DFT results

* InAsSb (56.25% Sb)/InAlSb (75% In) heterojunction, (001) orientation, at the in-plane lattice constant of InP₀.₁₂₅Sb₀.₈₇₅: HSE06 + SOC (remark: a layer has next to no gap) conduction-band edge of In₀.₇₅Al₀.₂₅Sb above that of InAs₀.₄₃₇₅Sb₀.₅₆₂₅ 0.662 eV, valence-band edge of InAs₀.₄₃₇₅Sb₀.₅₆₂₅ above that of In₀.₇₅Al₀.₂₅Sb -0.0150 eV, calculated bandgap of InAs₀.₄₃₇₅Sb₀.₅₆₂₅ -0.134 eV, calculated bandgap of In₀.₇₅Al₀.₂₅Sb 0.514 eV
* film of SnO(001) on cubic BN(110): r2SCAN+rVV10 ideal work of separation (W_sep) 0.546 J/m^2, minimum interfacial distance 2.35 Å, interfacial dipole -1.39 eV
* BaO-ended cubic perovskite-structured BaZrO₃(001)–CoAl(110) interface: r2SCAN+rVV10 with HSE06 band edges barrier height ΦBn 1.77 eV
* Ag₂ZnSnS₄(001) covered by Sr₃As₄(010): r2SCAN+rVV10 with HSE06 band edges valence-band edge of Sr₃As₄ above that of Ag₂ZnSnS₄ 0.556 eV, conduction-band edge of Sr₃As₄ above that of Ag₂ZnSnS₄ 0.362 eV
* film of AlWO₄(201̄) on cubic CdS(110): r2SCAN+rVV10 ideal work of separation (W_sep) 0.361 J/m^2, minimum interfacial distance 2.38 Å, interfacial dipole -0.372 eV
* P42/mnm RuO2(110) on P21/c La2SiO5(010): r2SCAN+rVV10 with HSE06 band edges (remark: this method failed a lab check: a barrier's change between two metals on one substrate) barrier height ΦBn 4.08 eV, barrier height ΦBp 2.16 eV
* bilayer BiTeI: r2SCAN+rVV10 work of adhesion (Wad) 0.226 J/m^2, shear stiffness per unit area 10.7 GPa/nm, vertical distance between the layers' facing surface atoms 3.27 Å
* Immm Rb2PtS2(011) on I-42m Cu2HgSiTe4(103): r2SCAN+rVV10 ideal work of separation (W_sep) 0.529 J/m^2, minimum interfacial distance 2.20 Å, interfacial dipole -1.71 eV
* film of LaSi on InP(110): r2SCAN with HSE06 band edges (remark: this method failed a lab check: a barrier's change between two contacts on one III–V crystal; this method failed a lab check: a barrier's change between two nitrides or other such compounds on Si or Ge) barrier height ΦBn 0.172 eV, barrier height ΦBp 1.16 eV
* CaF₂(111) covered by rhombohedral MoS₂(0001): r2SCAN+rVV10 with HSE06 band edges valence-band edge of MoS₂ above that of CaF₂ 3.79 eV, conduction-band edge of MoS₂ above that of CaF₂ -4.29 eV
* film of InSbS₃(001) on Na₂S(111): r2SCAN+rVV10 ideal work of separation (W_sep) 0.278 J/m^2, minimum interfacial distance 2.67 Å, interfacial dipole 1.62 eV
* film of La₃TaO₇(001) on SrTiO₃(110): r2SCAN+rVV10 ideal work of separation (W_sep) 1.43 J/m^2, minimum interfacial distance 2.03 Å, interfacial dipole -0.957 eV
* film of CdZnTe₂(100) [zincblende (110)] on Sr₃V₂O₈(011̄2): r2SCAN+rVV10 ideal work of separation (W_sep) 0.486 J/m^2, minimum interfacial distance 1.93 Å, interfacial dipole 1.01 eV
* film of TaN(101̄0) (P6̄m2) on Y₂SiO₅(101̄): r2SCAN+rVV10 (remark: this method failed a lab check: work of separation) ideal work of separation (W_sep) 0.967 J/m^2
* film of MgGeP₂(001) on V₂Se₉(110): r2SCAN+rVV10 ideal work of separation (W_sep) 1.20 J/m^2, minimum interfacial distance 2.27 Å, interfacial dipole -0.458 eV
* film of Co₃O₄(110) on Si(110): r2SCAN+rVV10 ideal work of separation (W_sep) 3.13 J/m^2, minimum interfacial distance 1.66 Å, interfacial dipole -0.549 eV
* bilayer with MoTe₂ on top of InSe: r2SCAN+rVV10 interface binding energy 14.1 meV Å⁻², interlayer spacing 3.72 Å, interfacial dipole -0.0860 eV
* amorphous SiO2/HfO2 with an oxide layer of Th: r²SCAN (remark: a learned potential made the glass) threshold voltage shift -0.469 V, thickness increment Δt 3.16 Å, (E − E_crystalline oxide) per cation 0.576 eV
* Cr₃Ca gate on a-ZrO₂: r2SCAN with HSE06 band edges (remark: a learned potential made the glass; doubtful) barrier height ΦBp 4.36 eV
* film of Nb₂B₃(010) on hexagonal CdS(101̄0): r2SCAN+rVV10 minimum interfacial distance 2.57 Å, interfacial dipole -0.508 eV
* film of BaMg₂P₂(0001) on hexagonal MoS₂(0001): r2SCAN+rVV10 ideal work of separation (W_sep) 0.489 J/m^2, minimum interfacial distance 2.77 Å, interfacial dipole -0.738 eV
* film of Ru(101̄0) on Ag₂BaS₂(101̄1): r2SCAN+rVV10 (remark: this method failed a lab check: work of separation) ideal work of separation (W_sep) 1.81 J/m^2
* Fd-3m ZnGa2O4(100) on Fd-3m Co3O4(100): r2SCAN+rVV10 with HSE06 band edges valence-band edge of ZnGa₂O₄ above that of Co₃O₄ -1.49 eV, conduction-band edge of ZnGa₂O₄ above that of Co₃O₄ -0.269 eV
* MoO₃(100) covered by Ar(110): r2SCAN+rVV10 with HSE06 band edges valence-band edge of Ar above that of MoO₃ -1.45 eV, conduction-band edge of Ar above that of MoO₃ 5.76 eV
* amorphous Al0.9Si0.1O1.55 on 4H-SiC: r2SCAN with hybrid band edges (remark: a learned potential made the glass; this method failed a lab check: barrier for electrons) conduction-band offset ΔEc (barrier for electrons) 1.22 eV
* bilayer with GeS on top of SnS: r2SCAN+rVV10 with HSE06 band edges (remark: this method failed a lab check: barrier for holes) valence-band edge of SnS above that of GeS 0.351 eV
* R-3m LaCuO2(01-12) on Fm-3m BaO(100): r2SCAN+rVV10 with HSE06 band edges valence-band edge of LaCuO₂ above that of BaO 0.226 eV, conduction-band edge of LaCuO₂ above that of BaO 0.816 eV
* TaN(100)–α-In₂Se₃ monolayer (octahedral In down) interface: r2SCAN+rVV10 with HSE06 band edges (remark: the sheet didn't stay whole; this method failed a lab check: a barrier's change between two contacts, against spectra) barrier height ΦBn -0.290 eV, barrier height ΦBp 1.83 eV
* film of PtCoO₂(112̄0) on NaScO₂(101̄4), lattice match 4: r2SCAN+rVV10 minimum interfacial distance 1.98 Å, interfacial dipole 1.72 eV
* film of tetragonal MoO₂(100) on α-W(110), lattice match 2: r2SCAN+rVV10 ideal work of separation (W_sep) 3.15 J/m^2, minimum interfacial distance 1.90 Å, work function difference (MoO₂ minus W) 1.37 eV
* GaAs/Al0.125Ga0.875As on GaAs(001): HSE06 + SOC conduction-band edge of Al₀.₁₂₅Ga₀.₈₇₅As above that of GaAs 0.0614 eV, valence-band edge of GaAs above that of Al₀.₁₂₅Ga₀.₈₇₅As 0.0734 eV, calculated bandgap of GaAs 1.30 eV, calculated bandgap of Al₀.₁₂₅Ga₀.₈₇₅As 1.44 eV
* film of SnSb₂Te₄(0001) on B(101̄1): r2SCAN+rVV10 minimum interfacial distance 2.25 Å, interfacial dipole -0.631 eV